Hf-substituted perovskite CaTiO3 (3 Hf on Ti sites per 8 formula units), one quasi-random cell, stress-free by r2SCAN+rVV10 (remark: not checked against measurements) => total energy relative to the perovskite end members (0.625 CaTiO3 + 0.375 CaHfO3) 65.9 meV per formula unit